First-principles data

formula & space group & case & theory & remark & result \\
\hline
cubic Y₆Al₂O(111) surface & #225 & 16.4-Å-thick slab & PBEsol & - & work function φ 3.61 eV \\
orthorhombic MnRhP(010) surface & #62 & 7.2-Å-thick slab & HSE06 & - & work function φ 4.44 eV \\
tetragonal Ni₄CuAl₅ & #123 & - & r2SCAN & - & lattice parameter along the a axis 2.877 Å; unit cell dimension c 14.42 Å; mass per unit volume 6.026 g/cm3; average nearest-neighbor distance 2.480 Å; mean interatomic distance between copper and its 14 nearest neighbouring atoms 2.699 Å \\
trigonal Cd₂HgSeTe₂ & #156 & - & HSE06 & - & calculated largest energy gap near the Fermi level 0.381 eV; calculated HOMO-LUMO gap 0.381 eV \\
tetragonal Y₂Co₂Ga & #127 & neutral cobalt-on-gallium antisite (Co_Ga), 30-atom host supercell & HSEsol & doubtful: the cells may be in different spin or electronic states, so their differences needn't come from the stated change & electronic density of states near the Fermi level (within about 0.4 eV) 0.487 states/eV per atom; DOS spin polarization near EF -12.95 %; total magnetization of the cell 16.63 Bohr magnetons; largest atomic spin magnetic moment 2.254 Bohr magnetons \\
BaSrGe2 & Pmc21 & neutral Sr vacancy, 32-atom cell & r2SCAN & - & electronic density of states near the Fermi level (within about 0.4 eV) 0.319 states/eV per atom \\
Sr2AuSb & P4/mmm & neutral Au interstitial, 32-atom cell, from the pure elements & SOGGA & doubtful: it includes the strain energy of another functional's geometry & defect formation enthalpy ΔHf -0.09 eV \\
hexagonal Nb₄InC₂Se & #187 & - & r2SCAN & - & lattice parameter along the a axis 3.276 Å; unit cell dimension c 13.17 Å; mass per unit volume 7.996 g/cm3; average nearest-neighbor distance 2.369 Å; separation of the closest pair of atoms 2.192 Å \\
trigonal Ti₃ZnCN & #164 & neutral vacant nitrogen site (Va_N), 48-atom host supercell & vdW-DF2 & - & electronic density of states near the Fermi level (within about 0.4 eV) 0.559 states/eV per atom \\
rhombohedral ordered Ga₀.₄Al₀.₆N & #160 & neutral vacant gallium site (Va_Ga) (site 1 of 2), 40-atom supercell, elemental reference states & r2SCAN & - & defect formation enthalpy ΔHf 7.23 eV \\
monoclinic Tl₂RuCl₂Br₄ & #12 & - & PBEsol & - & V/N 27.0 A^3/atom \\
TlInTe & Cmc21 & - & r2SCAN & doubtful: it includes the strain energy of another functional's geometry & E_mix (ref. In₂Te and Tl₂Te, both P63/mmc) 2.004 meV atom⁻¹ \\
cubic ordered CaTe₀.₇₅Se₀.₂₅ & #221 & neutral vacant tellurium site (Va_Te), 32-atom supercell, elemental reference states & r2SCAN & - & defect formation enthalpy ΔHf 4.49 eV \\
ZrPtPd2 & P4/mmm & Na substituting for Zr, 1 in 8 & r²SCAN+SOC & doubtful: the average over energy may be far from the value at the Fermi level itself, and can even change the other way & electronic density of states near the Fermi level (within about 0.4 eV) 0.314 states/eV per atom \\
rhombohedral Ca₂AuO₂Br(112̄0) surface & #166 & 5.7-Å-thick slab & PBEsol & - & surface formation energy 0.74 J m-2 \\
hexagonal Pu₂Ir₃Rh₃B₄ & #191 & neutral vacant boron site (Va_B) (next to 6 Ir), 24-atom supercell, elemental reference states & MACE-MPA-0 (machine-learned potential) & - & defect formation enthalpy ΔHf 0.79 eV \\
triclinic Ni₃Sn₂Sb₂ & #1 & neutral vacant nickel site (Va_Ni) (next to 2 Ni, 3 Sb and 3 Sn), 35-atom supercell, elemental reference states & PBEsol & - & defect formation enthalpy ΔHf 0.72 eV \\
monoclinic Sc₄N₂Se₃ & #12 & - & MS-PBEl & - & calculated largest energy gap near the Fermi level 1.615 eV; calculated HOMO-LUMO gap 1.615 eV \\
trigonal Ti₂TaC₂N & #164 & - & PBEsol & - & V/N 10.1 A^3/atom \\
tetragonal WPt₆Ni & #123 & neutral vacant nickel site (Va_Ni), 32-atom supercell, elemental reference states & HSE06 & doubtful: it includes the strain energy of another functional's geometry & defect formation enthalpy ΔHf 1.31 eV \\
rhombohedral Na₄CdAs₂ & #166 & substitutional tin on the arsenic site (Sn_As), 1 out of 14 & r2SCAN & - & total magnetization of the cell 1 Bohr magnetons; largest atomic spin magnetic moment 0.145 Bohr magnetons \\
tetragonal Mn₂Ga & #139 & - & TASK & - & electronic density of states near the Fermi level (within about 0.4 eV) 0.876 states/eV per atom \\
Ta5Cr & Cmmm & - & PBEsol & - & V/N 16.6 A^3/atom \\
ZrTi3NbN5 & R3m & neutral Nb vacancy, 40-atom cell & SOGGA & - & electronic density of states near the Fermi level (within about 0.4 eV) 0.382 states/eV per atom \\
monoclinic Zr₃Ta₅C₈ & #8 & neutral vacant tantalum site (Va_Ta) (site 2 of 5), 48-atom host supercell & r2SCAN & - & electronic density of states near the Fermi level (within about 0.4 eV) 0.235 states/eV per atom \\
monoclinic W₂ReMo₂S₆Se₄ & #8 & - & vdW-DF3-opt1 & doubtful: it includes the strain energy of another functional's geometry & E_mix (ref. W₂Mo₃S₆Se₄ and W₂Re₃S₆Se₄, both Cm) 21.48 meV atom⁻¹ \\
InGa2N2As & P3m1 & neutral Ga vacancy (next to 4 As), 48-atom cell, from the pure elements & r2SCAN & doubtful & defect formation enthalpy ΔHf 0.27 eV \\
monoclinic ordered Cd₀.₈Hg₀.₂S₀.₄Se₀.₆ & #8 & - & BLYP+D3 & doubtful: it includes the strain energy of another functional's geometry & E_mix (ref. Cd₅S₂Se₃ and Hg₅S₂Se₃, both Cm) -1.018 meV atom⁻¹ \\
RuRh2 & I4/mmm & (001) surface, 5.7 Å film & HSE06 & - & calculated band gap Eg 0.00 eV \\
hexagonal Zr₄GeC₂As(112̄0) surface & #187 & 5.0-Å-thick slab & r2SCAN & - & work function φ 3.47 eV \\
rhombohedral In₃Te₄ & #166 & substitutional antimony on the indium site (Sb_In) (site 1 of 2), 1 out of 12 & rVV10 & - & electronic density of states near the Fermi level (within about 0.4 eV) 0.346 states/eV per atom \\
Ir5CoAl4 & - & (110) film, about 8 Å thick & HISS & - & calculated band gap Eg 0.00 eV \\